First-principles data

NbPRu (Pnma), (001) surface, 14.3-Å-thick slab by DFT-HSE06 => computed band gap 0.00 eV
HfN4SrZr2 (R3m), neutral strontium vacancy, 32-atom supercell by DFT-r2SCAN => average outward relaxation of the first-neighbor shell around the defect 0.083 Å, maximum host-atom displacement Δr_max 0.091 Å
AlInSc (P-6m2) by DFT (LDA) (remark: doubtful: it includes the strain energy of another functional's geometry) => ΔEf -0.41 eV per atom
TmFe4Si2 (P42/mnm) by DFT-HSE06 => mean density of states in a window of roughly ±0.4 eV centred on EF 0.379 states/eV per atom, degree of spin polarisation around EF -17.76 %, largest single-site spin moment (m_max) 2.751 μ_B
FeHfMgSc (P4mm), (110) surface, 4.3-Å-thick slab by DFT-r2SCAN => mean density of states in a window of roughly ±0.2 eV centred on EF 0.891 states/eV per atom
InSbSeTe2 (R-3m), freestanding sheet, 1 monolayer by HSE06+D3 => energy of cleavage 0.23 J/m^2
pyrite platinum dinitride, selenium dopant on a platinum site, 1 out of 16 by SOGGA11-X => computed widest band gap in the vicinity of the Fermi level 2.964 eV, computed HOMO-LUMO gap 2.964 eV
FePdPt4 (P4/mmm) by DFT-r2SCAN (remark: doubtful) => B0 235 GPa
CdHg4Se2Te3 (I-4m2), (100) surface, 4.5-Å-thick slab by DFT-PBEsol => E_vac − E_VBM 5.16 eV
SnTiZr (P-62m) by BLYP => mean density of states in a window of roughly ±0.4 eV centred on EF 0.857 states/eV per atom
AgGa2InS4 (I4/m) by DFT-HSE06 (remark: doubtful) => optical constant n at 589 nm 2.760, k (589 nm) 0.884, k (193 nm) 1.724
CaMg3 (P63/mmc), (0001) surface, 10.6-Å-thick slab by optB88-vdW (remark: doubtful) => mean density of states in a window of roughly ±0.2 eV centred on EF 0.607 states/eV per atom
GeSi3TaW (P4mm), neutral antisite tungsten on the tantalum sublattice, relative to the pure elements, supercell of 24 atoms by DFT-r2SCAN => E_form 0.37 eV
SrScAs (P4/nmm), (100) surface, 10.6 Å film by DFT-r2SCAN => vacuum work function 3.19 eV
BaLa2Zn3 (P4/mmm) by PET-OMAD-S (machine-learned potential) (remark: doubtful: it relaxed to a cell whose proportions differ from the given one's by over 8%) => B0 40 GPa
HfPtSe2Te2 (P-3m1) by DFT-HSE06 => mean density of states in a window of roughly ±0.4 eV centred on EF 0.112 states/eV per atom